Computed values

compound & space group & method & result \\
\hline
PbBiHg$_2$F$_7$ & #1 & HSE & net magnetization 0.00 μ_B/atom \\
K$_3$TaO$_4$ & #189 & r²SCAN & E$_f$ -2.33 eV per atom \\
ScNi$_4$B & #191 & r²SCAN & crystal density 7.03 g/cm³; decomposition energy (negative if stable) 18 meV per atom; energy of cohesion 5.25 eV per atom; electronic DOS g(E$_F$) 0.42 per eV per atom \\
Cs$_2$CaTe$_2$ & #72 & r2SCAN+rVV10 & E$_f$ -1.49 eV per atom \\
SrAu4Zn & P-6m2 & r2SCAN+rVV10 & crystal density 12.70 g/cm³; decomposition energy (negative if stable) 62 meV per atom; energy of cohesion 3.59 eV per atom; electronic DOS g(E$_F$) 0.36 per eV per atom \\
As$_4$Te$_3$S$_3$ & #7 & r²SCAN & ion-clamped dielectric constant 10.83 \\
ScOI & Pmmn & DD-r2SCANH with spin-orbit coupling & computed energy gap 3.85 eV \\
CuIn3I4 & I-43m & r2SCAN+rVV10 & net magnetization 0.00 μ_B/atom \\